TaNb2Sn [Cmcm]; DFT-r2SCAN; formation energy: -0.1 eV/atom